V₂Te₃ (space group #12) was studied in r2SCAN+rVV10 shifted to the HSE06 gap, where its long-wavelength refractive index equals 4.05, its electronic dielectric constant equals 16.4, its refractive index n (λ = 589 nm) equals 3.70, its long-wavelength refractive-index anisotropy equals 1.071, its optical anisotropy Δn (589 nm) equals 0.253 and its direct-transition absorption onset at α = 1 × 10⁴ cm⁻¹ equals 0.94 eV. PaSb2 (space group P4/nmm) was studied in r2SCAN+rVV10, where its K0 equals 84 GPa. Within r²SCAN, MgNiAl₃ (space group #62) is found to have a worst-axis ρ0λ of 28.7 ×10⁻¹⁶ Ω m². Within r²SCAN, MnRu₅Al₄ (space group #123) is found to have a V/N of 13.3 Å^3/atom.